Compound; Symmetry; Case; Functional; Remark; Result
oxygen vacancy near the SiO2/Si(111) interface; -; 2.5 Å from interface 2 on the amorphous SiO2 side, bonded to 2 Si atoms, EF at the valence-band top of Si, relative to molecular O2; HISS; "one site in one model; not checked against measurements"; "formation energy (q = +2) 6.85 eV; formation energy (q = 0) 5.31 eV"
the gas-phase ligand exchange WF6 + SiH2Cl2 → WHF5 + SiHCl2F; -; -; ωB97X-D3(BJ); -; "length of the newly formed W–H bond in the first product 1.71 Å; MBO of the newly formed W–H bond in product 1 0.95; Hirshfeld partial charge on the W atom of the first product 0.91 e; length of the newly formed Si–F bond in the second product 1.59 Å; Mayer bond order of the new Si-F bond in the second product 1.15; Hirshfeld charge on Si in the second product 0.43 e"
bare NiSi(010), in the setting Pnma, whose b is the shortest axis; -; "Ni atom (in C3NiO3; bonded to 3 C, and to Si and 2 Ni of the surface) of reacted Ni(CO)4 (split into C3NiO3 (on Ni and Si) and CO (on Ni)), coverage 0.89 per nm²"; RPBE ΔSCF on r2SCAN+rVV10 geometries; "its lab check passed, but had no case like this; the thin slab distorts; the surface is metastable, as it has a lower form; other products may be lower; less sure for a transition metal in a compound"; Ni 2p3/2 binding energy shift relative to the substrate peak 0.48 eV
β-Ga2O3 (C2/m) containing H_O defects at 6.3×10²⁰ cm⁻³ (1.11% of all O sites); -; periodically repeated neutral dopants, site with 3 Ga neighbors (1 tetrahedrally coordinated), r2SCAN lattice constants of the pristine host, site symmetry m, no SOC; LAK on r2SCAN geometries; "not checked against measurements; another form is close in energy, and other methods may prefer it"; Fermi energy above the conduction band edge for jellium doping of the pure host to the same electron density 0.820 eV
GaAl3P4; P-43m, #215; Er incorporated on the Al sublattice (ErAl), chemically ordered alloy; DD-RSH-CAM; -; single stable charge state of the dopant 0.00 e
Pca2₁ ZrO2 with 3.12% Ni on cation sites, compensated by vacancies on 1.56% of O sites; -; σ = 0, Zr31NiO63 SQS (one configuration), monodomain, direction 1 = longest axis, direction 3 = +P defined from the fluorite structure; r2SCAN+rVV10; -; "e33 (clamped-ion) 0.62 C m⁻²; e33^int -2.09 C m⁻²; elastic constant C33 without internal-strain relaxation 416 GPa"
Mo(321) with an adlayer of Si atoms; -; supercell area of 1.11 nm²; rev-vdW-DF2; -; "average formation energy per adsorbate at a coverage of 0.9 nm⁻², relative to gas-phase SiH4 and H2 -1.80 eV; average formation energy per adsorbate at a coverage of 2.7 nm⁻², relative to gas-phase SiH4 and H2 -1.80 eV; average formation energy per adsorbate at a coverage of 5.4 nm⁻², relative to gas-phase SiH4 and H2 -1.74 eV; average formation energy per adsorbate at a coverage of 6.3 nm⁻², relative to gas-phase SiH4 and H2 -1.60 eV; average formation energy per adsorbate at a coverage of 8.1 nm⁻², relative to gas-phase SiH4 and H2 -1.43 eV; average formation energy per adsorbate at a coverage of 10.8 nm⁻², relative to gas-phase SiH4 and H2 -1.26 eV"
CH2NH adsorbed on the N/Ti-terminated TiN(100) surface; -; -; optB88-vdW//rev-vdW-DF2; the same calculation in rev-vdW-DF2 missed its lab check; "adsorption energy ΔE_ads (exothermic negative) -1.09 eV; formation energy (gas-phase references: CH4, NH3, H2) 1.25 eV"